DFT results

## Mn2As in P4/nmm, no spin
PBE+rVV10L results
remark: doubtful: it includes the strain energy of another functional's geometry
ΔE vs. FM start: 184.7 meV per Mn atom

## BaYMn2O5 in P4/mmm, nonmagnetic calculation
LAK results
remark: doubtful: it includes the strain energy of another functional's geometry
ΔE vs. FM start: 2796 meV per Mn atom

## ScMn6Sn6 in P6/mmm, antiferromagnetic order between adjacent (10-11) planes
r²SCAN results
remark: doubtful: it includes the strain energy of another functional's geometry
ΔE vs. FM start: 84.22 meV per Mn atom

## NaMnF4 in P2_1/c, nonmagnetic calculation
r²SCAN results
remark: doubtful: it includes the strain energy of another functional's geometry
ΔE vs. FM start: 2832 meV per Mn atom